RPBE//rev-vdW-DF2 run on MoO2I2* dissociation to MoO2I* + I* on H/Mo(321) with 10.8 H atoms/nm², in-plane cell area 1.11 nm² (remark: the layer rearranges into a higher form than its reference, and a lower one may exist; it may split as it lands) finished: activation energy from the adsorbed reactant = 0.03 eV
RPBE//rev-vdW-DF2 run on reaction H2* → 2 H* on Ru(10-15) precovered with 1.2 cymene per nm², 1.69 nm² cell, cymene: p-cymene (remark: an adsorbed state may be short-lived; it may split as it lands) finished: activation energy from the adsorbed reactant = 0.03 eV
r2SCAN+rVV10//rev-vdW-DF2 run on Ir(CH2CHCH2)(CO)(ads) → Ir(CH2CHCH2)(ads) + CO(ads) on Ir(100) (remark: the same calculation in rev-vdW-DF2 missed its lab check) finished: activation energy from the adsorbed reactant = 0.32 eV
RPBE//rev-vdW-DF2 run on elementary reaction SiH3CH3* → SiH2CH3* + H* on the Si-terminated (111) surface of C54-phase TiSi2 at a preadsorbed I coverage of 5.9 nm⁻², in-plane cell area 1.36 nm² (remark: the layer has a lower arrangement that the search missed; the layer rearranges into a higher form than its reference, and a lower one may exist; the reactant is unbound in this method, so this means little) finished: activation energy from the adsorbed reactant = 1.17 eV
rev-vdW-DF2 run on H atom transfer from adsorbed CHCHCCHCH to the Al-terminated NiAl(100) surface, leaving CHCHCCHC* (remark: this method missed its lab check) finished: activation energy from the adsorbed reactant = 2.07 eV
r2SCAN+rVV10//rev-vdW-DF2 run on SiH2I2* → SiHI2* + H* on the Si-terminated tetragonal WSi2(112) surface with 4.0 N(CH3)2/nm² preadsorbed, in-plane cell area 1.24 nm² (remark: the same calculation in rev-vdW-DF2 missed its lab check on clean surfaces' barriers; the barrier may be too low, as DFT didn't follow the whole path) finished: activation energy from the adsorbed reactant = 0.84 eV, reverse reaction barrier with respect to separately adsorbed products = 1.33 eV, E_TS relative to the gas-phase reactant = 0.42 eV
r2SCAN+rVV10//rev-vdW-DF2 run on surface reaction SiI3OH* → SiI3* + OH* on tetragonal MoSi2(110) (Mo/Si termination) (remark: the same calculation in rev-vdW-DF2 missed its lab check) finished: activation energy from the adsorbed reactant = 1.37 eV, E_TS relative to the gas-phase reactant = -1.53 eV
optB88-vdW//rev-vdW-DF2 run on decomposition of surface-bound Si3H8 to surface-bound SiH3SiH2SiH2 and H on Si-terminated CoSi2(111) bearing an EtCp precoverage of 3.4 per nm², in-plane cell area 1.49 nm² (remark: the same calculation in rev-vdW-DF2 missed its lab check on clean surfaces' barriers; the layer has a lower arrangement that the search missed; the barrier may be too high, as the path starts above the reactants' lowest state) finished: activation energy from the adsorbed reactant = 2.03 eV, E_TS relative to the gas-phase reactant = 1.40 eV
rev-vdW-DF2 run on the reaction CH3C(O)2CHC(O)O* → CH3C(O)2CHCO* + O* on Rh(100) (remark: this method missed its lab check) finished: activation energy from the adsorbed reactant = 1.05 eV
optB88-vdW//rev-vdW-DF2 run on reaction Ru(chd)(CO)3* → Ru(CO)3* + chd* on Al-terminated RuAl(100) precovered with 6.2 CH3 per nm², 1.61 nm² cell, chd: 1,3-cyclohexadiene (remark: the same calculation in rev-vdW-DF2 missed its lab check on clean surfaces' barriers; DFT didn't follow the whole path) finished: activation energy from the adsorbed reactant = 0.95 eV, E_TS relative to the gas-phase reactant = 0.06 eV
optB88-vdW//rev-vdW-DF2 run on surface reaction SiH3Cl(ads) → SiH3(ads) + Cl(ads) on Co/Si-terminated CoSi(100) initially covered with CH2CHCH2 at 3.4 per nm², in-plane cell area 1.17 nm² (remark: the same calculation in rev-vdW-DF2 missed its lab check on clean surfaces' barriers; the layer rearranges into a higher form than its reference, and a lower one may exist; it may split as it lands) finished: activation energy from the adsorbed reactant = 0.69 eV
rev-vdW-DF2 run on Zr(C2H5)Cl3* → ZrCl3* + C2H5* on D0₂₃ ZrAl3(110) (Al-terminated) (remark: this method missed its lab check) finished: activation energy from the adsorbed reactant = 0.63 eV
r2SCAN+rVV10//rev-vdW-DF2 run on reaction Ni(tmeda)(C2H4)Cl* → Ni(tmeda)Cl* + C2H4* on Al-terminated Ni2Al3(10-11), tmeda: tetramethylethylenediamine (remark: the same calculation in rev-vdW-DF2 missed its lab check; the saddle has no imaginary mode on a rigid slab) finished: activation energy from the adsorbed reactant = 0.03 eV
r2SCAN+rVV10//rev-vdW-DF2 run on reaction Ti(CH3)Cl3* → TiCl3* + CH3* on Al-terminated γ-TiAl(110) precovered with 17.5 Al per nm², in-plane cell area 1.37 nm² (remark: the same calculation in rev-vdW-DF2 missed its lab check on clean surfaces' barriers; the path may rise further; only an estimate, as no saddle converged; the slab's lower magnetic state isn't used) finished: activation energy from the adsorbed reactant = 0.06 eV, E_TS relative to the gas-phase reactant = -0.34 eV
RPBE//rev-vdW-DF2 run on reaction Cu(hfac)2* → Cu(hfac)* + hfac* on Al-terminated θ-CuAl2(001) precovered with 10.9 H per nm², 1.83 nm² cell, hfac: hexafluoroacetylacetonate (remark: the surface itself rearranges; the layer rearranges into a higher form than its reference, and a lower one may exist; it may split as it lands; the saddle has no imaginary mode on a rigid slab) finished: activation energy from the adsorbed reactant = 0.07 eV
r2SCAN+rVV10//rev-vdW-DF2 run on decomposition Al(CH3)I* → AlI* + CH3* on CuAl(001) in its η2 phase (Al/Cu-terminated, axes b < c < a) (remark: the same calculation in rev-vdW-DF2 missed its lab check) finished: activation energy from the adsorbed reactant = 0.78 eV
rev-vdW-DF2 run on reaction Si3H8* → SiH3SiH2* + SiH3* on Ni/Si-terminated NiSi(111) precovered with 1.7 CH2CHCH2 per nm², in-plane cell area 1.16 nm² (remark: this method missed its lab check on clean surfaces' barriers; getting through the layer probably has a higher barrier; the saddle is mainly another motion than the bond's breaking) finished: activation energy from the adsorbed reactant = 0.15 eV, reverse reaction barrier with respect to separately adsorbed products = 1.53 eV, E_TS relative to the gas-phase reactant = -0.48 eV, change in apparent activation energy relative to the clean surface, both measured from the gas phase = -0.41 eV
optB88-vdW//rev-vdW-DF2 run on the reaction Hf(N(CH3)2)(Cp)* → Hf(N(CH3)2)* + (Cp)* on Si-terminated HfSi(210) (axes b < c < a) (remark: the same calculation in rev-vdW-DF2 missed its lab check; the saddle has no imaginary mode on a rigid slab; a much lower path may exist) finished: activation energy from the adsorbed reactant = 2.03 eV
RPBE//rev-vdW-DF2 run on SiH4* → SiH3* + H* (MnP-type RhSi(011), b < a < c, Si-terminated, precovered with 12.6 Si nm⁻²), in-plane cell area 1.58 nm² (remark: the search may have missed a lower arrangement of the layer; the reactant is unbound in this method, so this means little) finished: activation energy from the adsorbed reactant = 0.46 eV
optB88-vdW//rev-vdW-DF2 run on CCHCHCHCO(ads) → CHCHCHC(ads) + CO(ads) on Pt(111) (remark: the same calculation in rev-vdW-DF2 missed its lab check) finished: activation energy from the adsorbed reactant = 0.42 eV
RPBE//rev-vdW-DF2 run on the reaction Si2H6* → SiH3SiH2* + H* on Ni-terminated δ-Ni2Si(100) (axes b < a < c) precovered with 5.7 CO per nm², 1.05 nm² cell (remark: an adsorbate has partly split; it may split as it lands) finished: activation energy from the adsorbed reactant = 0.16 eV
r2SCAN+rVV10//rev-vdW-DF2 run on the reaction Cu(Cp)* → Cu(cyclo[CCHCHCHCH])* + H* on Cu(111) (remark: the same calculation in rev-vdW-DF2 missed its lab check) finished: activation energy from the adsorbed reactant = 1.51 eV